Computed values

Calculations on the gas-phase reaction ReF6 + NH3 → ReF5(NH2) + HF with transition-state theory on ωB97M(2)//PBE0-D3(BJ) (remark: not checked against measurements; spin-orbit coupling is treated only roughly; the barrier from the reactants' complex may be much higher) yield a lg(k′/s⁻¹) at 200 °C and 100 Pa coreactant partial pressure, pseudo-first-order of -5.5, a lg(k′/s⁻¹) at 300 °C and 100 Pa coreactant partial pressure, pseudo-first-order of -4.2 and a lg(k′/s⁻¹) at 400 °C and 100 Pa coreactant partial pressure, pseudo-first-order of -3.2.

With transition-state theory on CCSD(T)//PBE0-D3(BJ), we obtain for the gas-phase reaction Bi(OiPr)3 + NH3 → Bi(NH2)(OiPr)2 + iPrOH (remark: not checked against measurements; the barrier from the reactants' complex may be much higher) a lg(k′/s⁻¹) at 200 °C and 100 Pa coreactant partial pressure, pseudo-first-order of -2.8, a lg(k′/s⁻¹) at 300 °C and 100 Pa coreactant partial pressure, pseudo-first-order of -1.8 and a lg(k′/s⁻¹) at 400 °C and 100 Pa coreactant partial pressure, pseudo-first-order of -1.1.